DFT results

| crystal | case | functional | remark | final-state energy with products adsorbed, relative to reactants at infinite separation [eV] |
|---|---|---|---|---|
| H/Si(110) (1 H on each first-layer Si) | reaction Si-H* + B2H6 → Si-B2H5* + H2, surface cell area 1.25 nm² | r2SCAN+rVV10 | not checked against measurements; the gaseous product is hardly bound there | 1.08 |